First-principles data

gaseous SiMe2(OtBu) (name: (tert-butoxo)dimethylsilicon) was studied in ωB97X-D3(BJ), where its Si-C distance (center to ligand) equals 1.872 Å, its Si-O distance equals 1.654 Å, its C-Si-C angle equals 109 degrees, its smallest C-Si-O angle equals 105 degrees and its largest C-Si-O angle equals 112 degrees.